{"formula": "the gas-phase reaction InCl3(NCMe) → InCl3 + MeCN", "case": "NCMe: acetonitrile", "xc": "a collision-limit estimate on ωB97M-V//PBE0-D3(BJ)", "remark": "not checked against measurements", "log10 of an upper bound on the high-pressure rate constant in s⁻¹ (200 °C)": 7.1, "log10 of an upper bound on the high-pressure rate constant in s⁻¹ (300 °C)": 8.8, "log10 of an upper bound on the high-pressure rate constant in s⁻¹ (400 °C)": 10.0}
{"formula": "ZnHf5Sb3", "sg": "P6_3/mcm, No. 193", "case": "r2SCAN structure", "xc": "r2SCAN + SOC", "ballistic conductance per area (across the (0001) plane) [×10¹⁵ S/m²]": 0.231, "ballistic conductance per area (across the (10-10) plane) [×10¹⁵ S/m²]": 0.209, "ballistic conductance per area (across the (11-20) plane) [×10¹⁵ S/m²]": 0.209, "ballistic conductance per area (across the (10-11) plane) [×10¹⁵ S/m²]": 0.241}
{"formula": "amorphous In-Ga oxide (In:Ga = 3:1)", "case": "mean spectrum of 8 random O atoms, defect-free, quenched sample 2, 1 eV broadening, energy scale calibrated to ZnO's measured peak", "xc": "LAK with a full core hole on r2SCAN geometries", "remark": "not checked against measurements; a learned potential made the glass", "peak cross-section of the O K-edge absorption (the only peak) [Mb]": 0.95}
{"formula": "CH3C(CH2)CH3* on Ru(10-11)", "xc": "detailed balance with unit sticking on optB88-vdW//rev-vdW-DF2", "remark": "the same calculation in rev-vdW-DF2 missed its lab check on binding energies", "log10 of the desorption rate constant in s⁻¹ (200 °C)": 1.6, "log10 of the desorption rate constant in s⁻¹ (300 °C)": 4.3, "log10 of the desorption rate constant in s⁻¹ (400 °C)": 6.2}
{"formula": "reaction of Si(CH3)3(NHSiH3) with HF in water to give SiF(CH3)3 and SiH3(NH2)", "case": "undissociated molecules at 1 mol/L in pure water, no explicit solvent", "xc": "PBE0-D3(BJ)/SMD//B3LYP-D4", "remark": "checked against only a few measurements; the continuum hydrates HF too weakly", "Gibbs energy of reaction at 25 °C [kJ/mol]": -78.3}
{"formula": "wurtzite ZnO", "case": "Be replacing Zn", "xc": "HSE06", "only stable charge [e]": 0.00}
{"formula": "diamond cubic Si", "case": "substitutional Br atom, charge +1", "xc": "r2SCAN", "remark": "rough, as its electronic state depends on the k-points", "distance from Br to Si (the nearest Si) [Å]": 2.62, "stretching force constant between Br and Si (the nearest Si) [eV/Å²]": 0.2, "distance from Br to Si (the 2nd to 4th nearest Si) [Å]": 2.76, "stretching force constant between Br and Si (the 2nd to 4th nearest Si) [eV/Å²]": -0.2}
{"formula": "polar orthorhombic (Pca21) ZrO2 with Y on 6.25% of the cation sites and compensating vacancies on 1.56% of the O sites", "case": "(001) film at -1% biaxial strain, one quasi-random Zr30Y2O63 cell, uniform polarization reversal with the polar and spacer layers swapping roles", "xc": "r2SCAN", "remark": "not checked against measurements", "switching barrier [meV per formula unit]": 34.9, "energy of the reversed state relative to the start, with the dopants left in place [meV per formula unit]": 19.0, "spontaneous polarization (half the charge switched along c) [μC/cm²]": 48.8}
{"formula": "AlO* + * → Al* + O* on W(110), with * a surface site", "xc": "rev-vdW-DF2", "remark": "this method puts whole depositions too far uphill", "reaction energy (each species adsorbed separately) [eV]": -0.41}
{"formula": "zinc blende ZnSe", "case": "O interstitial, with the pure elements as reservoirs", "xc": "HSE06", "remark": "a lower state may be missing; not checked against measurements", "formation energy with Fermi level in mid gap [eV]": 0.51, "most stable charge with Fermi level in mid gap [e]": 0.00, "formation energy with Fermi level at valence band top (charge 0) [eV]": 0.51, "formation energy with Fermi level at valence band top (charge -2) [eV]": 3.84}
{"formula": "densified vitreous SiO2", "case": "one N2 molecule, at one cell's bottleneck, in a ring of 8 Si and 8 O atoms, centred 1.95 Å from the nearest atom of the undisturbed glass, closest contact N to O 2.39 Å", "xc": "transition-state theory on r2SCAN+rVV10", "remark": "not checked against measurements; the glass is a bond-switching model; uncertain by an order of magnitude or more; a real film may be far more permeable", "log10 of the permeability in mol/(m s Pa) (that cell's, dilute gas, 25 °C)": -37.8, "log10 of the permeability in mol/(m s Pa) (that cell's, dilute gas, 200 °C)": -29.5, "log10 of the permeability in mol/(m s Pa) (that cell's, dilute gas, 400 °C)": -25.2, "log10 of the permeability in mol/(m s Pa) (that cell's, dilute gas, 900 °C)": -20.7}
{"formula": "m-HfO2", "case": "C replacing O, in its lowest form at each charge", "xc": "HSE06", "remark": "not checked against measurements", "relaxation volume (charge +1, Fermi level at the valence band top) [Å³]": 2.3, "relaxation volume (charge +1, Fermi level at the conduction band bottom) [Å³]": 2.4}
{"formula": "the gas-phase dissociative ionization e⁻ + TiCl(OMe)3 → TiCl(OMe)2⁺ + OCH3 + 2 e⁻", "xc": "B2GP-PLYP-D3(BJ)//ωB97X-D3(BJ)", "remark": "not checked against measurements", "thermochemical threshold energy at 0 K [eV]": 11.31}
{"formula": "clean Co(0001)", "case": "reaction Ru(EtCp)2 → C14H17Ru* + H* (by C-H scission; Ru(EtCp)2 = bis(ethylcyclopentadienyl)ruthenium) at a full inhibitor layer of butanal (bound by butanal → C4H7O* + ½ H2; 6.1 per nm²), less one molecule per cell,, 1.47 nm² cell", "xc": "r2SCAN+rVV10", "remark": "the reference layer relaxed to a lower form", "reacting C-H distance at the transition state [Å]": 1.73, "reacting H-Co distance at the transition state [Å]": 1.60, "reacting C-Co distance at the transition state [Å]": 2.28}
{"formula": "NbAl3", "sg": "I4/mmm, No. 139", "case": "Co replacing Al, the 2b Al site, D022 structure", "xc": "PBEsol", "local magnetic moment of the Co defect atom along the cell's [μB]": 1.52}
{"formula": "Hf(NH)Cl(ads) on HfN(100) with Hf/N termination", "xc": "RPBE//rev-vdW-DF2", "remark": "the same calculation in rev-vdW-DF2 missed its lab check", "formation energy (against Hf(s), HCl(g), NH3(g) and H2(g)) [eV]": -2.48}
{"formula": "one Al atom on suspended single-layer 1H-MoSe2 with a vacancy cluster of one Mo plus three nearest-neighbour Se atoms, cut from the top face", "case": "where it lands from below", "xc": "r2SCAN+rVV10", "Bader charge of Al [e]": 1.68, "Hirshfeld moment of Al [μB]": 0.08, "net spin moment [μB]": 1, "shortest Al-Se distance [Å]": 2.41, "shortest Al-Mo distance [Å]": 2.69}
{"formula": "AlMe2Cl adsorbed on Si0.5Ge0.5(100)-(2×1), with one Cl on each dimer atom", "case": "coverage 0.82 per nm², intact", "xc": "r2SCAN+rVV10", "remark": "one random arrangement of the alloy; at best metastable, as a reacted form is lower in r2SCAN+rVV10", "net Bader charge on the adsorbate [e]": 0.04, "vacuum level shift on adsorption [eV]": -0.06}
{"formula": "reaction of NH3 with Si(OH)2F–OSi(OH)3 (model compound for SiO2) that cleaves the Si–O linkage in aqueous solution", "case": "3 further explicit waters, etchant at 1 mol/L, an alternative to the lowest path found, associative path", "xc": "LC-ωPBE-D3(BJ)/SMD//B3LYP-D4", "remark": "this method missed its lab check", "Gibbs energy barrier at 25 °C (largest rise from the reactants or any minimum reached first) [kJ/mol]": 103.4}
{"formula": "intermediate in the aqueous cleavage of the Si-O bond of Si(OH)2F-OSiH3 (a cluster model of SiO2) by HF2⁻ with NH4⁺", "case": "3 further explicit waters, etchant at 1 mol/L, its parts already together, associative path; at this point: adduct", "xc": "ωB97M-V/SMD//B3LYP-D4", "Si-O Wiberg bond order (bond to the leaving group)": 0.68, "intrinsic atomic orbital charge on the central Si [e]": 1.95, "intrinsic atomic orbital charge on the leaving O [e]": -1.02}
{"formula": "Al_Cu defect 1.8 Å below the Cu(100) surface", "xc": "r2SCAN+rVV10 on rescaled rev-vdW-DF2 geometries", "remark": "the same calculation in rev-vdW-DF2 missed its lab check on pure metals", "substitution energy (Al taken from solid Al, Cu returned to solid Cu) [eV]": -0.66, "segregation energy (from the like site 5.4 Å deep, negative if this site is favored) [eV]": 0.06}
{"formula": "aqueous cleavage of the Sn-O bond of Sn(OH)3-OGa(OH)2(H2O) (a cluster model of an oxide of In, Ga, Zn or Sn, such as IGZO or ITO) by H2O2 (keeping its O-O bond)", "case": "3 further explicit waters, etchant at 1 mol/L, a path on which the metal first binds the new group", "xc": "PBE0-D3(BJ)/SMD//B3LYP-D4", "remark": "this method missed its lab check; includes the metal's uptake of water; the metal may hold too few waters; forms with a further bridge, which can be much lower, were left out", "Gibbs energy of the reactant complex relative to the separated reactants (25 °C) [kJ/mol]": -53.8, "Gibbs energy of the first transition state relative to the separated reactants (Sn-O forms, 25 °C) [kJ/mol]": -7.4, "Gibbs energy of the first intermediate relative to the separated reactants (with the bond whole and a new group other than water on the metal, 25 °C) [kJ/mol]": -16.5, "Gibbs energy of the second transition state relative to the separated reactants (2 H transfers, 25 °C) [kJ/mol]": -15.9, "Gibbs energy of the second intermediate relative to the separated reactants (with the bond whole and a new group other than water on the metal, 25 °C) [kJ/mol]": -56.8, "Gibbs energy of the third transition state relative to the separated reactants (2 H transfers, 25 °C) [kJ/mol]": -12.6}
{"formula": "the gas-phase reaction SiCl3(NEtMe) → SiCl3(NHMe) + C2H4", "xc": "PBE0-D3(BJ)", "remark": "not checked against measurements", "activation enthalpy at 298 K (one step) [kJ/mol]": 297.0, "activation entropy at 298 K and 1 bar (one step) [J/(mol K)]": 1}
{"formula": "aqueous oxidation of the Ge-Ge bond of Ge(SiH3)2(OH)-GeH3 (a cluster model of SiGe) by HO2⁻", "case": "3 further explicit waters, etchant at 1 mol/L, one-step oxidation", "xc": "LC-ωPBE-D3(BJ)/SMD//B3LYP-D4", "remark": "this method missed its lab check; the change with temperature is unreliable; ωB97M-V's barriers for Ge and SiGe are far above those from measured etch rates", "log10 of the Eyring rate per bond in s⁻¹ (80 °C, 1 mol/L of etchant)": -4.2}
{"formula": "P21/c monoclinic phase of ZrO2 with Ge dopants occupying 6.25% of cation sites", "case": "clamped to the polar phase's (001) plane at -3% biaxial strain, in its own lowest orientation, one quasi-random Zr30Ge2O64 cell", "xc": "PBEsol", "remark": "not checked against measurements", "mean static permittivity (at fixed strain)": 19.6, "static permittivity normal to the film (at fixed strain, with its long axis along the film's normal and its twofold axis in the film's plane)": 16.5, "mean optical permittivity": 5.31, "lowest principal static permittivity (at fixed strain)": 16.4, "middle principal static permittivity (at fixed strain)": 20.6, "highest principal static permittivity (at fixed strain)": 21.9}
{"formula": "amorphous In-Ga-Zn oxide (In:Ga:Zn = 2:1:1)", "case": "Ga atom (bonded to 4 O at 1.86 to 1.91 Å), defect-free, quenched sample 2", "xc": "LAK on r2SCAN geometries", "remark": "such values missed their lab check; a learned potential made the glass", "quadrupole coupling C_Q of ⁷¹Ga [MHz]": 21.3}
{"formula": "bare Mo(110)", "case": "surface Mo atom (bonded to 10 Mo, and to C and Al of the adsorbate; 0.1 Å above the adsorbate-free surface's top heavy atom) beside reacted AlEt3 (split into C4H10Al (on Mo) and C2H5 (on Mo)), coverage 0.89 per nm²", "xc": "PBEsol ΔSCF on r2SCAN+rVV10 geometries", "remark": "its lab check passed, but had no case like this; other products may be lower", "core-level Mo 3d5/2 binding energy (from the Fermi level, calibrated to one measured line) [eV]": 227.79, "core-level Mo 3d5/2 binding-energy shift (relative to the substrate's own line) [eV]": -0.11}
{"formula": "adsorbed SiBr2I on the silicon-terminated (210) surface of TiSi (indexed with b < c < a)", "xc": "rev-vdW-DF2", "remark": "some starts fell apart, so it may be short-lived", "net Bader charge on the adsorbate [e]": -0.72, "work function change on adsorption (one adsorbate per 0.97 nm²) [eV]": 0.43, "highest harmonic wavenumber of the adsorbate [cm-1]": 385}
{"formula": "gas-phase reaction WF6(OMe2) → WF6 + Me2O", "xc": "PBE0-D3(BJ)", "remark": "this method missed its lab check; a ligand is only loosely held", "bond dissociation enthalpy at 298 K [kJ/mol]": 7.5, "reaction entropy at 298 K and 1 bar [J/(mol K)]": 112}
{"formula": "bare RuAl(110)", "case": "Cl atom (in ClGe; bonded to Ge) of reacted GeCl4 (split into ClGe (on Ru) and 3 × Cl (on Al and Ru)), coverage 1.00 per nm²", "xc": "PBEsol ΔSCF on r2SCAN+rVV10 geometries", "remark": "its lab check passed, but had no case like this; other products may be lower; a charge-transfer final state, so the main line may lie higher", "core-level Cl 2p3/2 binding energy (from the Fermi level, calibrated to one measured line) [eV]": 198.49}
{"formula": "gaseous SbMe2(NCO)", "case": "name: (isocyanato)dimethylantimony", "xc": "binary-encounter-Bethe (BEB) theory on Hartree-Fock orbitals with an ωB97M-V threshold", "remark": "not checked against measurements", "electron-impact ionization rate coefficient (Maxwellian electrons, kT = 2 eV) [m³/s]": 3.9e-16, "electron-impact ionization rate coefficient (Maxwellian electrons, kT = 3 eV) [m³/s]": 2.9e-15, "electron-impact ionization rate coefficient (Maxwellian electrons, kT = 5 eV) [m³/s]": 1.8e-14, "electron-impact ionization rate coefficient (Maxwellian electrons, kT = 10 eV) [m³/s]": 9.3e-14}
{"formula": "reaction AlH(N(CH3)2)2* → AlH(N(CH3)2)* + N(CH3)2* on Al-terminated γ-TiAl(110)", "xc": "harmonic transition-state theory on rev-vdW-DF2", "remark": "this method missed its lab check on barriers", "log10 of the forward rate constant in s⁻¹ (200 °C)": 3.8, "log10 of the forward rate constant in s⁻¹ (300 °C)": 5.6, "log10 of the forward rate constant in s⁻¹ (400 °C)": 6.8, "log10 of the backward rate constant in s⁻¹ (300 °C, per site at unit coverages)": 7.4, "log10 of the reaction probability per collision from the gas (300 °C)": 0.0}